Simulation summary

- CsRbMnI6 (F-43m): HSE largest single-site spin moment (m_max) 4.094 μ_B, energy of mixing ΔE_mix (reference states: Rb2MnI6 and Cs2MnI6, both in space group Fm-3m) 0.809 meV per atom
- Hf2Nb3TiC6 (C2/m, #12): PET-OMat-S (machine-learned potential) Voigt–Reuss–Hill shear modulus 173.7 GPa, VRH-averaged elastic modulus E 425.2 GPa, isotropic Poisson ratio (VRH) 0.224, longitudinal wave speed c_L in a polycrystal 7.354 km s⁻¹, polycrystalline transverse sound velocity 4.386 km s⁻¹, θ_D from the mean sound velocity 638.8 K
- beta-GaS, Ni_S, 1 in 16: BEEF-vdW (remark: doubtful: it includes the strain energy of another functional's geometry) substitution energy E_sub 3.06 eV
- Zr2InN (P6_3/mmc, #194), Se_N, 1 in 8: GGA-PBEsol substitution energy E_sub 3.39 eV
- cubic Laves phase NbCo2, Ga_Co, 1 in 16: rMS-RPBEl substitution energy E_sub -0.83 eV
- SrCuInS3 (Cmcm, #63), V_Sr^{0}, 36-atom cell, from the pure elements: AM05 (remark: doubtful: it includes the strain energy of another functional's geometry) E_form 5.00 eV
- PtSSe (Cm, #8), free-standing 2D crystal, 2 layers: HISS+SOC calculated minimum direct band gap 1.776 eV
- Hf4Se(100) slab (I-42d, #122), 16.5 Å film: HSE density of states within about 0.2 eV of the Fermi energy 0.398 states/eV per atom
- MoIr2(001) slab (I4_1/amd, #141), 11.5 Å film: r²SCAN surface energy 3.48 J/m^2
- KLiZnTe2 (C2/m), (100) surface, 6.0 Å film: optB86b-vdW calculated band gap 1.35 eV
- Zr3Ru4Ga (R-3m, #166), Sn_Ga, 1 in 4: r²SCAN unit-cell edge length a 4.534 Å, cell length c 22.25 Å, average bond length at the dopant site (14 nearest neighbors) 2.962 Å, relative change in volume per atom 1.084 %
- ordered Hf0.6Zr0.4S1.8Se0.2 (P3m1, #156), V_Zr^{0} (site 1 of 2), 45-atom cell, from the pure elements: r²SCAN+rVV10 (remark: doubtful: it includes the strain energy of another functional's geometry) E_form 7.81 eV
- Ti2MnPt2CuAl2 (P-4m2), Ge substituting for Al, 1 in 8: GGA-PBEsol density of states within about 0.4 eV of the Fermi energy 0.644 states/eV per atom
- Ag2MnSbSe4 (Pmn2_1, #31): DFT-LDA density of states within about 0.4 eV of the Fermi energy 0.320 states/eV per atom, DOS spin polarization near E_F 39.90 %, largest single-site spin moment (m_max) 4.344 μ_B
- La2O3 (R-3c, #167): r²SCAN unit-cell edge length a 6.244 Å, cell length c 15.61 Å, crystal density 6.159 g/cc, average nearest-neighbor distance ⟨d_NN⟩ 2.398 Å, average distance between La and its 6 nearest neighbours 2.451 Å [experimental value: La2O3 (hexagonal, P-3m1): density 6.565 g/cm³]
- CoPt2Pd (P4/mmm, #123): GGA-PBEsol minimum optical phonon frequency ω_min at the Γ point (imaginary modes negative) 86.65 1/cm
- GaGe2Sb(110) slab (I-42d, #122), 8.4 Å film: r²SCAN+SOC calculated band gap 0.00 eV
- RbCl2(100) slab (I4/mmm, #139), 11.2 Å film: r²SCAN+SOC calculated minimum direct band gap 2.383 eV
- Pt5Zn4Ga(101) slab (P4/mmm, #123), 8.4 Å film: r²SCAN electron work function 4.90 eV
- V5Mn6Ga (C2/m, #12), Cr_V (site 2 of 3), 1 in 10: r²SCAN (remark: doubtful) density of states within about 0.4 eV of the Fermi energy 0.488 states/eV per atom, DOS spin polarization near E_F 17.07 %, total spin magnetic moment of the cell 9.588 μ_B, largest single-site spin moment (m_max) 3.236 μ_B
- BaCuBi(110) slab (I4_1md, #109), 8.3 Å film: HSE electron affinity 2.99 eV
- Sr2Sc2Ag2TeSe5 (Cm): GGA-PBEsol enthalpy of formation -1.35 eV atom⁻¹
- LiCaAs (Pnma): GGA-PBEsol calculated minimum direct band gap 1.053 eV
- ordered Mg0.5Cd0.5S0.5Se0.5 (P3m1, #156), Sb_S (site 3 of 3), 1 in 9: r²SCAN+D3(BJ)-ATM substitution energy E_sub 3.74 eV
- TeSe2 (C2, #5), free-standing 2D crystal, 1 layer: rVV10 electron band mass 0.37 m_0
- Sr2Rh4Sn3Sb (C222), Ga substituting for Sn (5-fold site), 1 in 9: r²SCAN density of states within about 0.4 eV of the Fermi energy 0.503 states/eV per atom
- BaOsF6 (R-3), (11-20) surface, 7.5 Å film: HISS ionization energy 7.67 eV
- Sn2Ge3SeTe4 (Cm), neutral Te-on-Ge antisite (site 2 of 3), 30-atom cell, from the pure elements: rVV10 E_form 1.22 eV
- BaAu2InSn (I-4m2): r²SCAN enthalpy of formation -0.63 eV atom⁻¹
- Co2Pd6Ni(010) slab (Fmmm, #69), 11.1 Å film: r²SCAN surface energy 1.50 J/m^2
- ordered InSbSe1.5Te1.5 (P1, #1): DFT-LDA calculated band gap 0.00 eV
- ordered PbSe0.6Te0.4 (Immm, #71), V_Pb^{0} (site 3 of 3), 30-atom cell, from the pure elements: MACE-MPA-0 (machine-learned potential) E_form 1.45 eV